First-principles data

the aqueous SO4²⁻ ion (singlet; ligand, in any protonation state: sulfate) was studied in B3LYP-D4/C-PCM with 12 explicit outer waters, where its mean H-bond count with outer waters (solute as donor) equals 0.0 and its average hydrogen-bond number ⟨NHB⟩ (donor: outer waters, acceptor: solute) equals 9.7. Within rev-vdW-DF2, Hf(HN(CH3)2)(N(CH3)2)2(NH2) adsorbed on Hf/N-terminated HfN(100) (remark: the program warned about an electronic state) is found to have a q_Bader(ads) of -0.39 e, a ΔΦ_ads at an area of 1.54 nm² per adsorbate of -0.84 eV and an upper end of the adsorbate's harmonic vibrational spectrum of 3400 cm^-1. Within r²SCAN+rVV10//rev-vdW-DF2, AlHF2_ads on rhodium (111) (remark: the same calculation in rev-vdW-DF2 missed its lab check on binding energies; a bond is so stretched that an adsorbate may be little more than its pieces; the slab's lower magnetic state isn't used) is found to have a G_ads (harmonic), 10 Pa, 200 °C of -1.61 eV, a G_ads (harmonic), 10 Pa, 300 °C of -1.37 eV and a G_ads (harmonic), 10 Pa, 400 °C of -1.13 eV. Within optB88-vdW//r²SCAN+rVV10, the reaction O-H* + MoOF4 → O-MoF4(OH)* on hydroxylated m-ZrO2(-111) with 4.5 bridging OH/nm² (1.33 nm² surface unit cell) (remark: r2SCAN+rVV10 missed its lab check on barriers; includes a rearrangement of the surface; other bonds change too) is found to have a barrier height measured from the adsorbed state of 1.55 eV. Within HSE06//r²SCAN+rVV10, GaAs(100)-(2×2), ending in As-S pairs (remark: a thin slab's edges, which may be those of its other face) is found to have a valence-band maximum (VBM) referenced to the vacuum level of -5.72 eV and an E_CBM (vs. vacuum) of -4.05 eV. Within r²SCAN-D4//ωB97X-D3(BJ), the GeClI + I⁺ + 2e⁻ channel in the electron ionization of gas-phase GeClI2 (remark: not checked against measurements) is found to have a thermochemical threshold at 0 K of 11.51 eV. The reaction Hf(NO3)4 → HfN4O12* (with its ring open) at a full inhibitor layer of (dimethylamino)trimethylsilane (bound by SiMe3(NMe2) → SiC5H14N* + ½ H2; 2.0 per nm²), less one molecule per cell, on bare W(110) (1.48 nm² cell, gas at 10 Pa) was studied in transition-state theory on optB88-vdW//r²SCAN+rVV10 (remark: not checked against measurements; an upper limit; with estimated vibrations), where its log10 of the reactive sticking coefficient at 250 °C equals 0.0. Within RPBE//r²SCAN+rVV10, the reaction HCl(g) → Cl(surface) + 1/2 H2(g) on initially bare Ag(111), after adsorbing 4.6 Cl per nm² (0.86 nm² cell) (remark: r2SCAN+rVV10 missed its lab check) is found to have a cumulative average reaction energy up to this coverage, starting from zero of -0.34 eV.